Simulation summary

crystal & system & method & remark & result \\
\hline
amorphous InGaZnO4 of low density (5.24 g/cm³) & Zn atom (bonded to 4 O; 2.53 Å from the defect) at interstitial H (charge +1; as a hydroxyl; nearest metals Ga at 2.4 Å, Zn at 2.5 Å, Ga at 2.7 Å, Ga at 3.4 Å and Zn at 3.5 Å) & LAK on r2SCAN geometries & such values missed their lab check; a learned potential made the glass; the sign means little, as η is near 1 & quadrupole coupling C_Q of ⁶⁷Zn 17.5 MHz \\
amorphous 1:1:4 indium-gallium-zinc oxide & Zn atom (bonded to 4 O; 3.49 Å from the defect) at an O vacancy holding one H (charge -1; as H on metal; the missing O was bonded to 1 In, 1 Ga and 1 Zn; nearest metals Ga at 2.0 Å, In at 2.1 Å, Zn at 2.4 Å, In at 3.2 Å and Zn at 3.5 Å) & HSE06 on r2SCAN geometries & such values missed their lab check; a learned potential made the glass; it may ionize in a larger cell; metals trap two of the electrons, and in HSE06 such forms are almost never as stable as charge +1 & quadrupole coupling C_Q of ⁶⁷Zn -29.4 MHz \\
amorphous In-Ga-Zn oxide (In:Ga:Zn = 2:1:1) & Zn atom (bonded to 4 O; 2.55 Å from the defect) at interstitial H (charge -1; as a hydroxyl; nearest metals In at 2.5 Å, Zn at 2.6 Å, Ga at 2.6 Å, In at 2.6 Å and In at 3.0 Å) & HSE06 on r2SCAN geometries & such values missed their lab check; a learned potential made the glass; it may ionize in a larger cell; metals trap two of the electrons, and in HSE06 such forms are almost never as stable as charge +1; includes a lasting rearrangement of the glass & quadrupole coupling C_Q of ⁶⁷Zn -12.4 MHz \\
amorphous In-Zn-O with In:Zn = 1:3 & Zn atom (with a share of the trapped electrons; neighbours O at 2.01, 2.01 and 2.12 Å; nearest metal Zn at 2.44 Å; 4.29 Å from the defect) at interstitial H (charge -1; as a hydroxyl; nearest metals Zn at 2.2 Å, Zn at 2.4 Å, Zn at 2.4 Å, In at 2.6 Å and Zn at 2.7 Å) & r2SCAN meta-GGA & such values missed their lab check; a learned potential made the glass; it may ionize in a larger cell; metals trap two of the electrons, and in HSE06 such forms are almost never as stable as charge +1; includes a lasting rearrangement of the glass & quadrupole coupling C_Q of ⁶⁷Zn -18.5 MHz; field-gradient asymmetry η 0.23 \\
amorphous 5:1:6 indium-gallium-zinc oxide & Zn atom (bonded to 4 O at 1.95 to 2.05 Å), defect-free, quenched sample 1 & r2SCAN meta-GGA & such values missed their lab check; a learned potential made the glass & quadrupole coupling C_Q of ⁶⁷Zn 21.1 MHz; field-gradient asymmetry η 0.43 \\
amorphous 2:1:2 indium-gallium-zinc oxide & Zn atom (neighbours O at 1.93, 1.97 and 2.01 Å; H at 1.62 Å; nearest metal Zn at 3.00 Å; 1.62 Å from the defect) at interstitial H (charge -1; as H on metal; nearest metals Zn at 1.6 Å, In at 2.1 Å, Zn at 2.5 Å, Ga at 2.5 Å and Zn at 3.2 Å) & r2SCAN meta-GGA & such values missed their lab check; a learned potential made the glass; usually not the lowest form at this charge; includes a lasting rearrangement of the glass & quadrupole coupling C_Q of ⁶⁷Zn 19.4 MHz; field-gradient asymmetry η 0.65 \\
amorphous 3:2:1 indium-gallium-zinc oxide & Zn atom (bonded to 4 O and 1 H; to 5 O without the defect; 1.92 Å from the defect) at an O vacancy holding two H (charge +2; as one H on metal and a hydroxyl; the missing O was bonded to 2 In and 1 Zn; nearest metals In at 1.9 Å, Zn at 2.3 Å, In at 2.6 Å, Ga at 2.9 Å and Ga at 3.3 Å) & LAK on r2SCAN geometries & such values missed their lab check; a learned potential made the glass & quadrupole coupling C_Q of ⁶⁷Zn 23.3 MHz \\
amorphous In-Zn-O with In:Zn = 1:5 & Zn atom (bonded to 3 O at 1.91 to 1.97 Å), defect-free, quenched sample 2 & r2SCAN meta-GGA & such values missed their lab check; a learned potential made the glass & quadrupole coupling C_Q of ⁶⁷Zn 44.6 MHz; field-gradient asymmetry η 0.38 \\
amorphous In-Ga-Zn oxide (In:Ga:Zn = 5:1:3) & Zn atom (bonded to 5 O; 3.83 Å from the defect) at an O vacancy holding one H (charge +1; as H on metal; the missing O was bonded to 3 In and 1 Ga; nearest metals Ga at 1.8 Å, In at 2.2 Å, In at 2.3 Å, In at 2.3 Å and In at 3.4 Å) & r2SCAN meta-GGA & such values missed their lab check; a learned potential made the glass & quadrupole coupling C_Q of ⁶⁷Zn -8.0 MHz; field-gradient asymmetry η 0.70 \\
amorphous 3:1:2 indium-gallium-zinc oxide & Zn atom (bonded to 4 O; 3.31 Å from the defect) at interstitial H (charge -1; as a hydroxyl; nearest metals Ga at 2.4 Å, In at 2.6 Å, In at 2.7 Å, Zn at 3.3 Å and In at 3.6 Å) & HSE06 on r2SCAN geometries & such values missed their lab check; a learned potential made the glass; it may ionize in a larger cell; metals trap two of the electrons, and in HSE06 such forms are almost never as stable as charge +1 & quadrupole coupling C_Q of ⁶⁷Zn -30.9 MHz \\
amorphous 1:1:2 indium-gallium-zinc oxide & Zn atom (bonded to 5 O; 3.03 Å from the defect) at interstitial H (charge +1; as a hydroxyl; nearest metals Ga at 2.5 Å, Zn at 2.6 Å, Zn at 2.6 Å, Ga at 2.7 Å and In at 2.7 Å) & r2SCAN meta-GGA & such values missed their lab check; a learned potential made the glass & quadrupole coupling C_Q of ⁶⁷Zn -33.4 MHz; field-gradient asymmetry η 0.81 \\
amorphous 2:2:1 indium-gallium-zinc oxide & Zn atom (bonded to 5 O at 1.99 to 2.14 Å), defect-free, quenched sample 5 & HSE06 on r2SCAN geometries & such values missed their lab check; a learned potential made the glass & quadrupole coupling C_Q of ⁶⁷Zn -12.0 MHz \\